DFT results

We ran r²SCAN+rVV10 on Re<sub>2</sub>Hf<sub>13</sub>Te<sub>10</sub> in P1, no. 1 (close pair) and found that its shortest Re···Re pair distance d<sub>min</sub> is 2.630 Å.